Calculations on a Cl atom (bonded to 2 Zr of the surface) of reacted SiCl4 (split into Cl3Si (on O and Zr) and Cl (on Zr)) on bare monoclinic ZrO2(-111) (coverage 0.75 per nm²) with PBEsol ΔSCF on r²SCAN+rVV10 geometries (remark: its lab check passed, but had no case like this; other products may be lower) yield an E<sub>B</sub>(Cl 2p3/2) (adsorbate-free surface E<sub>vac</sub> = 0, calibrated to one experimental line) of 203.34 eV.